Computed values

crystal & symmetry & functional & calculated energy gap [eV] \\
\hline
T2-MgAl2C2 & P-3m1 & HSE06 & 2.5 \\
cubic Hf-Ni-Zn compound HfNi12Zn3 & Im-3m, cubic & PBEsol & 0.0 \\